Computed values

Within RPBE, Pt solute at the (10-11)[1-210] symmetrical tilt grain boundary in hcp Ru (one solute atom per 0.66 nm²) (remark: the same calculation in r2SCAN missed its lab check) is found to have a segregation energy from a substitutional site in bulk Ru (negative if bound) (most stable site) of -0.06 eV.